First-principles data

[DFT (r2SCAN)] L21 Ru2NbAl, (211) facet: surface energy = 3.14 J/m²